Computed values

At the r2SCAN+rVV10 level, monoclinic Cs2AuH2 (cesium gold hydride) in P21/m shows a net moment of 0.0 μB/atom.
At the DFT-r2SCAN level, FeCo3Al2 in P-3m1 shows a largest atomic moment of 2.90 μB, a magnetisation of 0.88 T, a size of the spin polarisation at Fermi level of 28 % and a lead of parallel spins over the best other order of 59 meV per magnetic atom.
According to DFT-r2SCAN, orthorhombic Mg2VB5 (magnesium vanadium boride) in Cmcm has a volume of 9 Å³/atom.
At the r2SCAN+U level, KFeMo2O8 in P-3m1 (element: O) shows an energy of a vacancy of O in a face of 3.25 eV.
According to r2SCAN+U, Cs6InGaNb8W8O48 in P1 has a shear modulus of 47 GPa and a Young's modulus of 122 GPa.
According to r2SCAN+rVV10, cubic IrPSe in P213 has a volume of 16 Å³/atom.
According to DFT-r2SCAN, interstitial H (H_i) in monoclinic Li11Ti24N36 (lithium titanium nitride) in P2/m has a binding energy of one added H atom of 2.06 eV, a volume that one added H atom takes up of 0.9 Å³ and a change of the cell's net moment with one H atom added of 0.00 μB.
At the DFT-HSE06 level, cubic Mg3WN4 (magnesium tungsten nitride) in I-43m shows a calculated least direct gap of 2.41 eV and a calculated band gap with spin-orbit coupling of 2.35 eV.